Calculated properties

| Compound | Space group | Functional | Result |
|---|---|---|---|
| KFeCoP2 | I-4m2 | DFT-r2SCAN | max. atomic moment 1.36 Bohr magnetons; μ_0M_s 0.00 T; spin polarization ratio at the Fermi energy (absolute value) 0.0 %; min(E_non-FM) − EFM -28 meV per magnetic atom |
| BaPbLaI7 | C2/m | DFT-r2SCAN | formation energy -1.49 eV per atom |